Within HSE06 (partly with r²SCAN force constants) + T-matrix and Boltzmann transport, Zr on C's site in 4H-SiC in P63mc (4H polytype, quasi-cubic (k) C site, charge +2, Zr relaxed off the site, no free-carrier scattering, averaged over directions) (remark: the same calculation in r2SCAN missed its lab check on dopants that give free carriers; the defect's scattering is probably a little low; rough, as it's largely extrapolated to long waves; from a small supercell, whose images affect the defect strongly) is found to have a κph (T = 300 K, n_def = 1 × 10²¹ cm⁻³) of 40.9 W/m·K.